DFT results

10H-PbI2 (P3m1), sheet, 3 layers by PBE0@PBE → ionization potential (IP) 7.00 eV
α-quartz SiO2 (P3121), (0001) surface, 9.2 Å film by SCAN → ionization potential (IP) 8.74 eV; vs expt.: SiO2 (amorphous): ionisation energy = 9.4 eV
trirutile MgSb2O6(1 0 0) surface, 7.0 Å film by DFT-PBEsol → ionization potential (IP) 8.19 eV
LaYO3 (P3m1), (11-20) surface, 7.6 Å film by DFT-PBEsol → ionization potential (IP) 4.23 eV
Ga3PAs2(1 0 0) surface (Imm2), 5.9 Å film by HSE06@PBE → ionization potential (IP) 5.50 eV
SnGeH, sheet, with F for the outermost H by PBE+SOC → ionization potential (IP) 6.73 eV
Al6SbP2As3 (P31m), (10-10) surface, 12.0 Å film by DFT-PBE → ionization potential (IP) 5.35 eV
AlInN2(11-20) surface (R3m), 6.6 Å film by DFT-PBEsol → ionization potential (IP) 5.35 eV